First-principles data

* clean W(110) single-crystal surface, ordered monolayer of the thiol C12H26S (R-SH → RS* + ½ H2, R = dodecyl), coverage 4.04 molecules nm⁻², 2 per surface cell: r2SCAN+rVV10 on rev-vdW-DF2 geometries (remark: this kind of calculation missed its lab check; such changes were mostly too negative) work function difference (coated minus uncoated) -2.19 eV
* Ti-doped antipolar orthorhombic Pbca ZrO2 with 6.25% of the cation sites occupied by Ti, +2% biaxial strain relative to the polar phase's (001) plane, lowest-energy orientation for this phase, one Zr30Ti2O64 SQS cell: r2SCAN (remark: not checked against measurements) smallest pseudocubic lattice constant 4.939 Å, intermediate-length cell edge in the pseudocubic setting 5.154 Å, pseudocubic long-axis length 5.394 Å
* surface-bound SiFI3 on silicon-terminated tetragonal MoSi2(112): optB88-vdW//rev-vdW-DF2 (remark: the same calculation in rev-vdW-DF2 missed its lab check; an adsorbate has partly split) adsorbate binding energy (negative = attractive) -1.94 eV, formation energy referenced to gas-phase HF, SiH4, HI and H2 -5.21 eV
* hydroxylated (-111) face of monoclinic-phase HfO2 bearing 2.3 terminal and 2.3 bridging OH groups per square nanometer, C atom (bonded to H, 2 C and Hf; one of 8 alike) of intact adsorbed Hf(MeCp)2Me(OMe), adsorption density 0.76 nm⁻²: HSE06 ΔSCF on r2SCAN+rVV10 geometries (remark: not checked against measurements) core-level C 1s binding-energy shift (relative to C bonded to H, 2 C and Hf in gaseous Hf(MeCp)2Me(OMe), 1.41, 1.42 and 2.53 Å from its heavy neighbours) -0.24 eV
* gas-phase dissociation AlMe(NiPr2) → Al(NiPr2) + CH3: PBE0-D3(BJ)//ωB97X-D3(BJ) (remark: not checked against measurements) bond dissociation energy at 0 K 1.70 eV
* cation-deficient wurtzite GaN with 4.17% of cation sites vacant to compensate O on 12.5% of anion sites, fully relaxed Ga46N42O6 supercell: HSE06 (remark: not checked against measurements) unit-cell dimension a 3.185 Å, lattice constant c 5.171 Å
* reaction of adsorbed Al(CH3) with adsorbed H to form adsorbed Al and adsorbed CH4 on Mo(111): RPBE//rev-vdW-DF2 activation energy relative to the separately adsorbed reactants 0.78 eV
* amorphous In-Ga-Zn oxide (In:Ga:Zn = 1:3:6), O atom (neighbours Ga at 1.89 Å (which has 3 O), Zn at 1.95 Å (4 O), Zn at 1.98 Å (3 O), Zn at 2.24 Å (5 O); 2.9 Å from the defect) at an O vacancy (charge +1; the missing O was bonded to 2 Ga and 2 Zn; nearest metals Ga at 1.8 Å, Zn at 2.2 Å, Zn at 2.4 Å, Ga at 3.0 Å and Zn at 3.1 Å): HSE06 on r2SCAN geometries (remark: a learned potential made the glass; it may ionize in a larger cell; this form is never the stable one in HSE06) s-projected atomic spin population (PAW sphere) 0.010 electrons, atomic p spin population (PAW sphere) 0.066 electrons
* Al(OMe)3 adsorbed on bare Cu(111), not dissociated, surface concentration 1.14E14 cm-2: r2SCAN+rVV10 (remark: this method missed its lab check; counts from the monomer, though the vapour can be largely dimers) electronic adsorption energy ΔE_ads, exothermic negative -1.81 eV
* diamond-cubic Ge, substitutional Cu atom, net magnetization 1 μB (q = -2), 0 μB (q = -3): DD-r2SCAN transition level ε(3-/2-) measured from the VBM 0.58 eV, transition level ε(3-/2-) measured down from the CBM 0.12 eV
* amorphous-phase InGaZnO4, In atom (neighbours O at 2.08, 2.14, 2.21, 2.26 and 2.28 Å; H at 1.89 Å; nearest metal Zn at 3.02 Å; 1.89 Å from the defect) at an O vacancy holding two H (charge 0; as two H on metals; the missing O was bonded to 3 In and 1 Zn; nearest metals Zn at 1.9 Å, In at 2.2 Å, In at 2.2 Å, In at 2.3 Å and Zn at 3.0 Å): HSE06 on r2SCAN geometries (remark: such values missed their lab check, which had only other elements; a learned potential made the glass) ¹¹⁵In NQCC (C_Q) 227 MHz, electric field gradient asymmetry parameter 0.05
* the gas-phase dissociative electron attachment e⁻ + In(O)Me → InMe + O⁻: CCSD(T)//ωB97X-D3(BJ) (remark: not checked against measurements) reaction threshold energy from thermochemistry at 0 K 2.06 eV